Simulation summary

Compound, Symmetry, System, Functional, Remark, Result
platinum dialuminide, -, "(110)-cut slab, about 8 Å thick", DFT-PBEsol, -, density of states within about 0.2 eV of the Fermi energy 0.436 states/eV per atom
MnRh, Pm-3m, "(110) surface, 12.7 Å film", r2SCAN+rVV10, -, density of states within about 0.2 eV of the Fermi energy 0.833 states/eV per atom; spin polarization around the Fermi energy 47.37 %; largest local magnetic moment (spin contribution) 4.100 μB
AuFeSe2(11-20) surface, "R3m, no. 160", 6.2 Å film, DFT-PBE, "doubtful: the cells may differ in a second way, such as a distortion that only some of them made, so their differences needn't come from the stated change", density of states within about 0.2 eV of the Fermi energy 0.664 states/eV per atom; spin polarization around the Fermi energy 61.71 %; largest local magnetic moment (spin contribution) 2.786 μB
fcc cobalt(001) surface, -, 6.9 Å film, DFT-PBEsol, -, density of states within about 0.2 eV of the Fermi energy 1.222 states/eV per atom; spin polarization around the Fermi energy -75.22 %; largest local magnetic moment (spin contribution) 1.877 μB
GeSiW, -, "(100)-cut slab, about 8 Å thick", DFT-PBE, -, density of states within about 0.2 eV of the Fermi energy 0.556 states/eV per atom
MnS2Zn, -, "(110)-cut slab, about 7 Å thick ({100} on the underlying cubic axes), with Ba for the outermost Mn", PBE+rVV10L, -, density of states within about 0.2 eV of the Fermi energy 0.202 states/eV per atom; spin polarization around the Fermi energy 21.93 %; largest local magnetic moment (spin contribution) 3.942 μB
L12 Ir3Ta(111) surface, -, 4.5 Å film, DFT-PBE, -, density of states within about 0.2 eV of the Fermi energy 1.185 states/eV per atom
RuFe, Pm-3m, "(110) surface, 10.5 Å film", DFT-PBE, -, density of states within about 0.2 eV of the Fermi energy 1.436 states/eV per atom; spin polarization around the Fermi energy 0.26 %; largest local magnetic moment (spin contribution) 2.833 μB